Simulation summary

Zn2HgLiF8 [Cmmm, no. 65] was studied in r²SCAN shifted to the HSE06 gap, where its direct absorption at 589 nm equals 6.5 per μm.